## Au<sub>3</sub>CuSe<sub>3</sub>Tl<sub>2</sub> [P2/c]
r²SCAN+rVV10 results
cell volume per atom: 24 Å^3/atom

## Si<sub>3</sub>Ta<sub>3</sub>V<sub>2</sub> [P6<sub>3</sub>/mcm]
DFT (PBE) results
cell volume per atom: 15 Å^3/atom

## BaO<sub>6</sub>PbTi<sub>2</sub> [R3m]
DFT (r2SCAN) results
cell volume per atom: 13 Å^3/atom

## double perovskite BaLaMn<sub>2</sub>O<sub>6</sub>
DFT (r2SCAN) results
cell volume per atom: 12 Å^3/atom

## Li10Hg2S7 [Fmm2]
DFT (r2SCAN) results
cell volume per atom: 18 Å^3/atom

## NO<sub>2</sub>Rb<sub>2</sub>Ta [Cmcm]
HSEsol results
cell volume per atom: 19 Å^3/atom

## Al<sub>2</sub>Mn<sub>7</sub>O<sub>10</sub> [C2]
r²SCAN+U results
cell volume per atom: 13 Å^3/atom

## H<sub>6</sub>LiMgNi [F-43m]
DFT (r2SCAN) results
cell volume per atom: 7 Å^3/atom